{"compound": "CsLaIn2I6", "space_group": "R3", "method": "PET-OMat-S (machine-learned potential)", "elastic stiffness c44 [GPa]": 3.53, "Hill-averaged Poisson ratio": 0.386}
{"compound": "Ca2Mg3Ga", "space_group": "R-3m", "method": "PET-OMat-S (machine-learned potential)", "elastic stiffness c44 [GPa]": 13.03, "Hill-averaged Poisson ratio": 0.293}
{"compound": "Ni2AgSi", "space_group": "P4/mmm", "method": "SevenNet-l3i5 (machine-learned potential)", "elastic stiffness c44 [GPa]": 42.57, "Hill-averaged Poisson ratio": 0.313, "longitudinal sound velocity vl (polycrystalline) [km/s]": 4.351, "transverse wave speed cT in a polycrystalline solid [km/s]": 2.268, "Debye temperature ΘD from the average sound velocity [K]": 324.1}
{"compound": "ordered InP0.8As0.2", "space_group": "R-3m", "method": "PET-MAD-S 1.6 (machine-learned potential)", "elastic stiffness c44 [GPa]": 47.70, "Hill-averaged Poisson ratio": 0.260, "longitudinal sound velocity vl (polycrystalline) [km/s]": 4.636, "transverse wave speed cT in a polycrystalline solid [km/s]": 2.640, "Debye temperature ΘD from the average sound velocity [K]": 315.8}
{"compound": "HgPbO3", "space_group": "R-3", "method": "MACE-MPA-0 (machine-learned potential)", "elastic stiffness c44 [GPa]": 5.24, "Hill-averaged Poisson ratio": 0.428, "longitudinal sound velocity vl (polycrystalline) [km/s]": 3.333, "transverse wave speed cT in a polycrystalline solid [km/s]": 1.184, "Debye temperature ΘD from the average sound velocity [K]": 162.4}
{"compound": "BaIrSbO6", "space_group": "P312", "method": "DFT-PBEsol", "elastic stiffness c44 [GPa]": 33.31, "highest spin magnetic moment among all atomic sites [μB]": 0.912, "Hill-averaged Poisson ratio": 0.328, "longitudinal sound velocity vl (polycrystalline) [km/s]": 4.681, "transverse wave speed cT in a polycrystalline solid [km/s]": 2.370, "Debye temperature ΘD from the average sound velocity [K]": 317.6}
{"compound": "Pd2Au2Zn", "space_group": "Fmmm", "method": "PET-OMAD-S (machine-learned potential)", "elastic stiffness c44 [GPa]": 68.24, "Hill-averaged Poisson ratio": 0.379, "longitudinal sound velocity vl (polycrystalline) [km/s]": 3.910, "transverse wave speed cT in a polycrystalline solid [km/s]": 1.728, "Debye temperature ΘD from the average sound velocity [K]": 234.7}
{"compound": "HfPdNiAl", "space_group": "P63mc", "method": "PET-OMat-S (machine-learned potential)", "elastic stiffness c44 [GPa]": 50.82, "Hill-averaged Poisson ratio": 0.333, "longitudinal sound velocity vl (polycrystalline) [km/s]": 4.768, "transverse wave speed cT in a polycrystalline solid [km/s]": 2.387, "Debye temperature ΘD from the average sound velocity [K]": 317.8}
{"compound": "HgAs2", "space_group": "P-3m1", "method": "PET-OMAD-S+D3(BJ) (machine-learned potential)", "elastic stiffness c44 [GPa]": 23.20, "Hill-averaged Poisson ratio": 0.342, "longitudinal sound velocity vl (polycrystalline) [km/s]": 2.793, "transverse wave speed cT in a polycrystalline solid [km/s]": 1.368, "Debye temperature ΘD from the average sound velocity [K]": 165.6}
{"compound": "ScPd4As2", "space_group": "P42/mnm", "method": "PET-OMAD-S (machine-learned potential)", "elastic stiffness c44 [GPa]": 42.04, "Hill-averaged Poisson ratio": 0.429, "longitudinal sound velocity vl (polycrystalline) [km/s]": 4.343, "transverse wave speed cT in a polycrystalline solid [km/s]": 1.528, "Debye temperature ΘD from the average sound velocity [K]": 203.9}
{"compound": "BaCa2PSb", "space_group": "P4mm", "method": "DFT-PBEsol", "elastic stiffness c44 [GPa]": 7.49, "Hill-averaged Poisson ratio": 0.324, "longitudinal sound velocity vl (polycrystalline) [km/s]": 3.602, "transverse wave speed cT in a polycrystalline solid [km/s]": 1.839, "Debye temperature ΘD from the average sound velocity [K]": 184.5}
{"compound": "Sr4CaCdP2Bi2", "space_group": "P4/mmm", "method": "DFT (r2SCAN)", "elastic stiffness c44 [GPa]": 14.67, "ω_max(Γ) of the simulation cell [1/cm]": 378.5, "Hill-averaged Poisson ratio": 0.240, "longitudinal sound velocity vl (polycrystalline) [km/s]": 3.765, "transverse wave speed cT in a polycrystalline solid [km/s]": 2.202, "Debye temperature ΘD from the average sound velocity [K]": 223.2}
{"compound": "ordered In0.2Ga0.8As0.2Sb0.8", "space_group": "R3m", "method": "PET-OMat-S (machine-learned potential)", "elastic stiffness c44 [GPa]": 23.55, "Hill-averaged Poisson ratio": 0.255, "theoretical Vickers hardness (Hv, empirical model) [GPa]": 3.878, "longitudinal sound velocity vl (polycrystalline) [km/s]": 3.843, "transverse wave speed cT in a polycrystalline solid [km/s]": 2.205, "Debye temperature ΘD from the average sound velocity [K]": 234.6}
{"compound": "Pt2AgSe3", "space_group": "P-3m1", "method": "PET-OMat-S+D3(BJ) (machine-learned potential)", "elastic stiffness c44 [GPa]": 26.15, "Hill-averaged Poisson ratio": 0.347, "longitudinal sound velocity vl (polycrystalline) [km/s]": 3.266, "transverse wave speed cT in a polycrystalline solid [km/s]": 1.580, "Debye temperature ΘD from the average sound velocity [K]": 195.0}
{"compound": "Ru3GeSi2", "space_group": "P4/mmm", "method": "PET-MAD-S 1.6 (machine-learned potential)", "elastic stiffness c44 [GPa]": 102.0, "Hill-averaged Poisson ratio": 0.265, "longitudinal sound velocity vl (polycrystalline) [km/s]": 6.384, "transverse wave speed cT in a polycrystalline solid [km/s]": 3.609, "Debye temperature ΘD from the average sound velocity [K]": 510.8}
{"compound": "Sc4AsS3", "space_group": "I4/mmm", "method": "PET-OMAD-S (machine-learned potential)", "elastic stiffness c44 [GPa]": 35.91, "Hill-averaged Poisson ratio": 0.264, "longitudinal sound velocity vl (polycrystalline) [km/s]": 6.622, "transverse wave speed cT in a polycrystalline solid [km/s]": 3.750, "Debye temperature ΘD from the average sound velocity [K]": 475.8}
{"compound": "AgBiSb2Te4", "space_group": "I4/mmm", "method": "MACE-MPA-0 (machine-learned potential)", "elastic stiffness c44 [GPa]": 9.09, "ω_max(Γ) of the simulation cell [1/cm]": 100.8, "Hill-averaged Poisson ratio": 0.323, "longitudinal sound velocity vl (polycrystalline) [km/s]": 3.011, "transverse wave speed cT in a polycrystalline solid [km/s]": 1.540, "Debye temperature ΘD from the average sound velocity [K]": 163.1}
{"compound": "Sr3PdAl3Ge2", "space_group": "P-62m", "method": "MACE-MPA-0 (machine-learned potential)", "elastic stiffness c44 [GPa]": 42.98, "ω_max(Γ) of the simulation cell [1/cm]": 232.7, "Hill-averaged Poisson ratio": 0.273, "longitudinal sound velocity vl (polycrystalline) [km/s]": 4.256, "transverse wave speed cT in a polycrystalline solid [km/s]": 2.379, "Debye temperature ΘD from the average sound velocity [K]": 274.7}
{"compound": "CaIrSn", "space_group": "P4/nmm", "method": "MACE-MPA-0 (machine-learned potential)", "elastic stiffness c44 [GPa]": 19.27, "Hill-averaged Poisson ratio": 0.284, "longitudinal sound velocity vl (polycrystalline) [km/s]": 3.176, "transverse wave speed cT in a polycrystalline solid [km/s]": 1.746, "Debye temperature ΘD from the average sound velocity [K]": 201.8}
{"compound": "Ru2CoCu", "space_group": "P-6m2", "method": "PET-OMat-S (machine-learned potential)", "elastic stiffness c44 [GPa]": 79.60, "Hill-averaged Poisson ratio": 0.293, "longitudinal sound velocity vl (polycrystalline) [km/s]": 5.700, "transverse wave speed cT in a polycrystalline solid [km/s]": 3.083, "Debye temperature ΘD from the average sound velocity [K]": 438.9}
{"compound": "CoCu3In6", "space_group": "P3m1", "method": "MACE-MPA-0 (machine-learned potential)", "elastic stiffness c44 [GPa]": 24.40, "Hill-averaged Poisson ratio": 0.372, "longitudinal sound velocity vl (polycrystalline) [km/s]": 3.551, "transverse wave speed cT in a polycrystalline solid [km/s]": 1.605, "Debye temperature ΘD from the average sound velocity [K]": 200.7}
{"compound": "Ti2NiAl", "space_group": "I4/mmm", "method": "MEAM (force field)", "elastic stiffness c44 [GPa]": 109.9, "Hill-averaged Poisson ratio": 0.252, "longitudinal sound velocity vl (polycrystalline) [km/s]": 7.199, "transverse wave speed cT in a polycrystalline solid [km/s]": 4.146, "Debye temperature ΘD from the average sound velocity [K]": 562.1}
{"compound": "Sr4CaCdN2Bi2", "space_group": "P4/mmm", "method": "DFT (r2SCAN)", "elastic stiffness c44 [GPa]": 44.72, "Hill-averaged Poisson ratio": 0.196, "longitudinal sound velocity vl (polycrystalline) [km/s]": 4.204, "transverse wave speed cT in a polycrystalline solid [km/s]": 2.586, "Debye temperature ΘD from the average sound velocity [K]": 285.9}
{"compound": "Sn2PbP2Se6", "space_group": "P-3", "method": "PET-OMAD-S (machine-learned potential)", "elastic stiffness c44 [GPa]": 18.00, "ω_max(Γ) of the simulation cell [1/cm]": 350.9, "alloy formation enthalpy from the P-3 parent compounds Sn3P2Se6 and Pb3P2Se6 [meV per atom]": 3.776, "Hill-averaged Poisson ratio": 0.362, "longitudinal sound velocity vl (polycrystalline) [km/s]": 3.078, "transverse wave speed cT in a polycrystalline solid [km/s]": 1.431}